HSE06 on r2SCAN+rVV10 geometries predicts that a free-standing (010) film of 6 cation layers cut from monoclinic (P21/c) ZrO2 (at +1.5% biaxial strain, bare) (remark: not checked against measurements) has a specific surface energy (mean of both faces, relative to the equally strained crystal) of 1.40 J/m2, an energy with respect to strain-free monoclinic bulk (P21/c) of 407.8 meV per cation, a relative energy of the identically strained bulk counterpart (unstrained monoclinic P21/c bulk taken as zero) of 6.2 meV per cation and an absolute difference in E$_{vac}$ between the top and bottom surfaces of 0.00 eV. RPBE on rescaled PBEsol geometries gives the (132) facet of CoSi$_{2}$ (unreconstructed fluorite lattice, miscut from (111), terraces capped by a whole Si-Co-Si triple layer, energetically preferred edge in PBEsol with chemical potentials halfway between their limits, 5-coordinate Si as the most undercoordinated atom, 1 additional Si atom per repeat compared with the bulk and terraces) (remark: not checked against measurements) a specific surface energy (chemical potentials midway between the pure elements' limits) of 1.61 J/m2. optB88-vdW//rev-vdW-DF2 gives the (110) facet of Rh$_{2}$Si (space group Pnma) (outer planes as cut: Rh/Si/Si/Rh at depths of 0.0/0.2/0.4/0.6 Å, axes: 5.5 × 3.9 × 7.4 Å) (remark: not checked against measurements) a specific surface energy (at mid-range chemical potentials) of 2.17 J/m2. PBEsol on r2SCAN+rVV10 geometries predicts that an m-Hf$_{0.5}$Zr$_{0.5}$O$_{2}$ ($\bar{1}$11) slab in vacuum (P21/c, 5 cation layers) (ordering: alternating Hf/Zr planes, biaxial strain: -3%, adsorbates: none) (remark: not checked against measurements) has a specific surface energy (mean of both faces, relative to the equally strained crystal) of 1.01 J/m2, an energy with respect to strain-free monoclinic bulk (P21/c) of 341.9 meV per cation, a relative energy of the identically strained bulk counterpart (unstrained monoclinic P21/c bulk taken as zero) of 80.7 meV per cation and an absolute difference in E$_{vac}$ between the top and bottom surfaces of 0.07 eV.